Computed values

| crystal | symmetry | functional | result |
|---|---|---|---|
| Mo3B | Cmcm, No. 63 | DFT (r2SCAN) | calculated band gap 0.00 eV |
| YMo | P4/nmm, No. 129 | DFT (r2SCAN) | density 6.69 g/cm³; energy above competing phases 127 meV/atom; cohesive energy 4.75 eV/atom; states at Fermi level 1.03 per eV per atom |